First-principles data

1. isolated neutral H–Rb atom pair, lowest-lying state found, rV(r)/(Z_1Z_2) in atomic units: scalar-relativistic r2SCAN (remark: not checked against measurements) Coulomb screening factor for atoms 2 Å apart -0.00552
2. isolated neutral Li–Be atom pair, lowest-lying state found, rV(r)/(Z_1Z_2) in atomic units: scalar-relativistic r2SCAN (remark: not checked against measurements) Coulomb screening factor for atoms 0.25 Å apart 0.378, Coulomb screening factor for atoms 0.3 Å apart 0.321, Coulomb screening factor for atoms 0.35 Å apart 0.271, Coulomb screening factor for atoms 0.4 Å apart 0.228, Coulomb screening factor for atoms 0.45 Å apart 0.191, Coulomb screening factor for atoms 0.5 Å apart 0.161
3. isolated neutral Y–Lu atom pair, lowest-lying state found, rV(r)/(Z_1Z_2) in atomic units: scalar-relativistic r2SCAN (remark: not checked against measurements) Coulomb screening factor for atoms 2.4 Å apart -3.33e-05, Coulomb screening factor for atoms 2.6 Å apart -7.51e-05
4. an isolated pair of neutral F and Sc atoms, lowest electronic state found, the interaction energy over the bare nuclei's repulsion: scalar-relativistic r2SCAN (remark: not checked against measurements) Coulomb screening factor for atoms 1.5 Å apart -0.00242
5. isolated neutral W–Os atom pair, lowest-lying state found, rV(r)/(Z_1Z_2) in atomic units: scalar-relativistic r2SCAN (remark: not checked against measurements) Coulomb screening factor for atoms 0.45 Å apart 0.0412, Coulomb screening factor for atoms 0.5 Å apart 0.0322, Coulomb screening factor for atoms 0.6 Å apart 0.0195, Coulomb screening factor for atoms 0.7 Å apart 0.0123, Coulomb screening factor for atoms 0.8 Å apart 0.00795, Coulomb screening factor for atoms 0.9 Å apart 0.00519
6. isolated neutral Ta–Ta atom pair, lowest-lying state found, rV(r)/(Z_1Z_2) in atomic units: scalar-relativistic r2SCAN (remark: not checked against measurements; lacks spin-orbit coupling, which matters here) Coulomb screening factor for atoms 1.8 Å apart -1.24e-05, Coulomb screening factor for atoms 2 Å apart -8.99e-05
7. isolated neutral Sc–Sn atom pair, lowest-lying state found, rV(r)/(Z_1Z_2) in atomic units: scalar-relativistic r2SCAN (remark: not checked against measurements) Coulomb screening factor for atoms 2 Å apart 0.000180, Coulomb screening factor for atoms 2.2 Å apart -7.09e-05, Coulomb screening factor for atoms 2.4 Å apart -0.000232
8. isolated neutral Be–Cd atom pair, lowest-lying state found, rV(r)/(Z_1Z_2) in atomic units: scalar-relativistic r2SCAN (remark: not checked against measurements) Coulomb screening factor for atoms 2.6 Å apart -0.000120
9. isolated neutral Ba–W atom pair, lowest-lying state found, rV(r)/(Z_1Z_2) in atomic units: scalar-relativistic r2SCAN (remark: not checked against measurements) Coulomb screening factor for atoms 0.4 Å apart 0.0582, Coulomb screening factor for atoms 0.45 Å apart 0.0453, Coulomb screening factor for atoms 0.5 Å apart 0.0361, Coulomb screening factor for atoms 0.6 Å apart 0.0238, Coulomb screening factor for atoms 0.7 Å apart 0.0160, Coulomb screening factor for atoms 0.8 Å apart 0.0108
10. isolated neutral Mn–Ga atom pair, lowest-lying state found, rV(r)/(Z_1Z_2) in atomic units: scalar-relativistic r2SCAN (remark: not checked against measurements) Coulomb screening factor for atoms 1.2 Å apart 0.00413, Coulomb screening factor for atoms 1.3 Å apart 0.00282, Coulomb screening factor for atoms 1.4 Å apart 0.00189, Coulomb screening factor for atoms 1.5 Å apart 0.00125, Coulomb screening factor for atoms 1.6 Å apart 0.000794, Coulomb screening factor for atoms 1.8 Å apart 0.000245
11. isolated neutral C–V atom pair, lowest-lying state found, rV(r)/(Z_1Z_2) in atomic units: scalar-relativistic r2SCAN (remark: not checked against measurements; r2SCAN's free V atom has a configuration that isn't the lowest in CCSD(T)) Coulomb screening factor for atoms 0.6 Å apart 0.0570, Coulomb screening factor for atoms 0.7 Å apart 0.0362, Coulomb screening factor for atoms 0.8 Å apart 0.0224, Coulomb screening factor for atoms 0.9 Å apart 0.0136, Coulomb screening factor for atoms 1 Å apart 0.00758, Coulomb screening factor for atoms 1.1 Å apart 0.00361
12. an isolated pair of neutral Tc and Sb atoms, lowest electronic state found, the interaction energy over the bare nuclei's repulsion: scalar-relativistic r2SCAN (remark: not checked against measurements) Coulomb screening factor for atoms 0.8 Å apart 0.0155, Coulomb screening factor for atoms 0.9 Å apart 0.0110, Coulomb screening factor for atoms 1 Å apart 0.00791